compound, space group, functional, heat of formation [eV/atom]
ZnMnO3, R3c, r2SCAN+U, -1.75